Calculated properties

Calculations on the neutral Zn vacancy (site 2 of 4) in Cd3S7Zn4 (Cm, monoclinic) (vs. pure elements, 28 atoms/cell) with DFT (r2SCAN) yield a defect formation energy of 4.60 eV.
Calculations on a neutral Si vacancy (site 3 of 9) in Si (P21/m) (36-atom cell, from the pure elements) with hybrid DFT (HSE06) (remark: doubtful: the cell, or its vacuum, may be too small for this result) yield a defect formation energy of 3.15 eV.
With r²SCAN+SOC, we obtain for a neutral Zr-on-Hf antisite (13-fold site) in Hf3ZrRh2 (P4/mmm) (24-atom cell, from the pure elements) (remark: doubtful: it includes the strain energy of another functional's geometry) a defect formation energy of 0.04 eV.
Calculations on a neutral Si vacancy (site 1 of 3) in La2RhNi3Si4 (P-4m2) (30-atom cell, from the pure elements) with DFT (PBEsol) yield a defect formation energy of 2.55 eV.
With DFT (r2SCAN), we obtain for a neutral Cu-on-Pd antisite in Sr2PdCuAs2 (P-6m2) (24-atom cell, from the pure elements) (remark: doubtful) a defect formation energy of 0.39 eV.
With PET-OMat-S (machine-learned potential), we obtain for a neutral H interstitial in HfIrCu4 (F-43m) (24-atom cell, from the pure elements) a defect formation energy of 0.05 eV.
Calculations on a neutral Ti antisite on the Hf site in ordered Hf0.5Ti0.5N (R-3m, rhombohedral) (vs. pure elements, 28 atoms/cell) with DFT (r2SCAN) (remark: doubtful) yield a defect formation energy of -0.13 eV.
With LAK, we obtain for the neutral Ge vacancy (site 4 of 4) in Ge4Si5Sn3 (P1, triclinic) (vs. pure elements, 24 atoms/cell) (remark: doubtful: it includes the strain energy of another functional's geometry) a defect formation energy of 1.64 eV.
With PET-OMat-S (machine-learned potential), we obtain for a neutral Cu antisite on the Sn site in Ag2CuSe4Sn (I-4, tetragonal) (vs. pure elements, 32 atoms/cell) a defect formation energy of 1.71 eV.
Calculations on a neutral Ga antisite on the Co site in Co2Ga3RuSc3 (P31m, trigonal) (vs. pure elements, 27 atoms/cell) with r²SCAN+rVV10 (remark: doubtful: it includes the strain energy of another functional's geometry) yield a defect formation energy of -1.03 eV.
With r²SCAN+D3(BJ), we obtain for the neutral S vacancy (next to 3 Sn) in Pt2S2Se4Sn (P3m1, trigonal) (vs. pure elements, 36 atoms/cell) a defect formation energy of 2.01 eV.
With DFT (r2SCAN), we obtain for a neutral Te vacancy (site 3 of 4) in Sn3Ge3Se2Te4 (P1) (24-atom cell, from the pure elements) (remark: doubtful: it includes the strain energy of another functional's geometry) a defect formation energy of 2.11 eV.
Calculations on a neutral Au antisite on the Mg site in Ag4Au3Mg2 (C2/m, monoclinic) (vs. pure elements, 36 atoms/cell) with DFT (r2SCAN) yield a defect formation energy of 0.90 eV.
With hybrid DFT (HSE06), we obtain for neutral Kr in an interstitial position in AgBaBi (P-6m2, hexagonal) (vs. pure elements, 24 atoms/cell) (remark: doubtful: it includes the strain energy of another functional's geometry) a defect formation energy of 2.59 eV.
With MACE-MPA-0 (machine-learned potential), we obtain for the neutral Ni self-interstitial in Co2NiTe4 (I41/amd, tetragonal) (vs. pure elements, 28 atoms/cell) a defect formation energy of 0.49 eV.
Calculations on a neutral Ga antisite on the In site (site 3 of 3) in Al3As8Ga2In3 (Cm, monoclinic) (vs. pure elements, 48 atoms/cell) with PET-OMAD-S (machine-learned potential) yield a defect formation energy of -0.35 eV.
With MACE-MPA-0 (machine-learned potential), we obtain for a neutral Te antisite on the I site in AgIIn2Te3 (P1, triclinic) (vs. pure elements, 28 atoms/cell) a defect formation energy of 1.03 eV.
With DFT (r2SCAN), we obtain for a neutral Cd antisite on the Mg site (site 1 of 2) in Cd2Mg2Se3Te (Cm, monoclinic) (vs. pure elements, 32 atoms/cell) a defect formation energy of 1.28 eV.
With rMS-RPBEl, we obtain for a neutral Hf-on-Rh antisite in Hf3Rh2Al3 (P-62m) (24-atom cell, from the pure elements) (remark: doubtful: it includes the strain energy of another functional's geometry) a defect formation energy of 3.78 eV.
With DFT (r2SCAN), we obtain for the neutral Pd self-interstitial in PdRb2Se2 (Immm, orthorhombic) (vs. pure elements, 35 atoms/cell) a defect formation energy of 1.44 eV.
Calculations on the neutral Ge vacancy (site 3 of 3) in Ge5Ni2Pt3Ti5 (C2, monoclinic) (vs. pure elements, 30 atoms/cell) with hybrid DFT (HSE06) (remark: doubtful: it includes the strain energy of another functional's geometry) yield a defect formation energy of 4.66 eV.
Calculations on a neutral Po antisite on the Zn site in PoZn (F-43m, cubic) (polonium-rich, 32 atoms/cell) with hybrid DFT (HSE06) (remark: doubtful: it includes the strain energy of another functional's geometry) yield a defect formation energy of 2.65 eV.
Calculations on neutral Ar in an interstitial position in AsLi3 (P63/mmc, hexagonal) (arsenic-rich, 24 atoms/cell) with DFT (r2SCAN) yield a defect formation energy of 2.60 eV.
With PET-MAD-S 1.6 (machine-learned potential), we obtain for a neutral Te antisite on the Bi site (site 1 of 3) in Bi3Ge2SbTe8 (P1, triclinic) (vs. pure elements, 28 atoms/cell) (remark: doubtful: it includes the strain energy of another functional's geometry) a defect formation energy of 1.34 eV.